Simulation summary

At the r²SCAN+rVV10 level, the etch step (*O)2SiF2 + HBr(g) → (*O)SiBrF2 + *OH (HBr breaking the Si-O back bond) on α-quartz SiO2(0001) with a geminal silanol density of 9.7 nm⁻² (1.44 nm² cell) shows a slab valence band maximum (VBM) including surface states, relative to vacuum, before reaction of -8.17 eV, a lowest unoccupied level of the slab relative to the vacuum level before reaction of -1.95 eV and an outward dipole moment of the cell at the TS relative to the unreacted surface of -0.19 e Å.

At the PBE0-D3(BJ)/SMD//B3LYP-D4 with no outer waters level, [ZnCl(H2O)5]⁺(aq) + Cl⁻(aq) ⇌ [ZnCl2(H2O)2](aq) + 3 H2O (remark: the same calculation in ωB97M-V/SMD missed its lab check; the method's mean absolute error on like measurements is 8.8 log units) shows a log10 of the complex formation constant at 25 °C of 12.1.

According to GGA-PBEsol, monoclinic (P21/c) Hf0.5Zr0.5O2 with Al on 6.25% of the cation sites and compensating vacancies on 1.56% of the O sites (clamped to the polar phase's (001) plane at +1% biaxial strain, in its own lowest orientation, one quasi-random Hf15Zr15Al2O63 cell) (remark: not checked against measurements) has a smallest pseudocubic lattice constant of 5.065 angstrom, a bpc (apc ≤ bpc ≤ cpc) of 5.154 angstrom and a largest pseudocubic lattice parameter of 5.283 angstrom.

At the LAK on r²SCAN geometries level, a Ga atom (bonded to 4 O at 1.80 to 1.90 Å) (the higher in coupling of 2 such) in a-InGaZnO4 (cooling rate 270 K/ps) (defect-free, quenched sample 7) (remark: such values missed their lab check; a learned potential made the glass) shows a ⁷¹Ga NMR quadrupolar coupling parameter C_Q of -16.6 MHz.

According to scalar-relativistic LDA, a neutral N atom interacting with a neutral Hg atom in vacuum (lowest electronic state found, classical scattering by the repulsive part of the potential, by centre-of-mass energy) (remark: not checked against measurements) has a σMT(E = 100 eV) of 2.95 Å², a σMT(E = 300 eV) of 1.79 Å², a σMT(E = 1000 eV) of 0.923 Å² and a σMT(E = 3000 eV) of 0.439 Å².

At the HSE06 on r²SCAN geometries level, an In atom (bonded to 6 O; 2.57 Å from the defect) at interstitial H (charge +1; as a hydroxyl; nearest metals Zn at 2.3 Å, In at 2.6 Å, In at 2.6 Å, Zn at 2.6 Å and In at 2.9 Å) in non-crystalline In-Zn oxide of metal composition In:Zn = 2:1 (remark: such values missed their lab check, which had only other elements; a learned potential made the glass) shows a ¹¹⁵In NMR quadrupolar coupling parameter C_Q of -307 MHz.

According to HISS + one-dimensional multiphonon theory with HSE06 coupling, a vacant N site (Va_N) in wurtzite AlN (net spin 0 μB at charge +3 and 1 μB at charge +2) (remark: the repulsion is overstated; such values missed their lab check badly, and real capture can be far faster) has a direct NMP hole capture cross section, 300 K, charge state +2 of 1.4e-22 cm².

According to HSE06 on r²SCAN+rVV10 geometries, the antipolar Pbca phase of Hf0.5Zr0.5O2 with In substituted on 12.5% of the cation sites and 3.12% of the O sites vacant for charge compensation (stress-free, one quasi-random Hf14Zr14In4O62 cell) (remark: not checked against measurements) has an energy of the highest filled state with respect to the polar Pca2_1 phase's, with the anions as the alignment reference of -0.13 eV and a CBO with respect to the polar Pca21 phase, aligned at the anions of 0.32 eV.

At the HSE06 (relaxed in HSE06) + transition-state theory with r²SCAN prefactors level, vacant O site in amorphous In–Ga–Zn oxide (In:Ga:Zn = 2:1:1) (remark: a learned potential made the glass; not checked against measurements) shows a standard deviation across samples of the Arrhenius activation energy of defect diffusion, charge state +2, 100 to 400 °C of 0.20 eV.

According to RPBE//rev-vdW-DF2, the surface reaction cyclo[CH(CH2CH3)CH2CH2CH2CH2CH2](ads) → cyclo[C(CH2CH3)CH2CH2CH2CH2CH2](ads) + H(ads) on Ru(0001) has an apparent activation barrier, referenced to the gas-phase reactant of 1.85 eV.

At the scalar-relativistic r²SCAN level, a neutral He atom interacting with a neutral Ti atom in vacuum (lowest electronic state found) shows a highest occupied molecular orbital energy at a separation of 2 Å of -2.86 eV, a highest occupied molecular orbital energy at a separation of 2.2 Å of -2.83 eV and a highest occupied molecular orbital energy at a separation of 2.4 Å of -2.81 eV.

At the HSE06 level, interstitial P in monoclinic ZrO2 (P21/c) (remark: a lower state may be missing; the host's gap may be too narrow; this method missed its lab check) shows a transition level (+3/+1) above Ev of 3.23 eV, a transition level (+3/+1) below Ec of 2.04 eV, a transition level (+1/-1) above Ev of 4.15 eV, a transition level (+1/-1) below Ec of 1.11 eV, a transition level (-1/-3) above Ev of 4.38 eV and a transition level (-1/-3) below Ec of 0.88 eV.